At the transition-state theory on rev-vdW-DF2//r2SCAN+rVV10 (no better than guessing on published processes) level, the initial uptake of bis(acetylacetonato)dicarbonylruthenium with no inhibitor on TiN(111) bearing a full monolayer of O on the next N sites, one third of them capped with H, vs. amorphous SiO2 at 4.1 OH/nm² (partial pressure of the precursor: 10 Pa) (remark: this method missed its lab check on sticking probabilities; first steps on ideal surfaces, not a film's selectivity; one patch of a glass that a learned potential made; the slab has a lower form; this approach missed its lab check on selectivity; uptake on SiO2 is rough; uptake on oxidised TiN is rough) shows a decimal log of the ratio of uptake rates on oxidized TiN and on SiO2 at 250 °C of 0.7 and a decimal log of the ratio of uptake rates on oxidized TiN and on SiO2 at 350 °C of -0.7.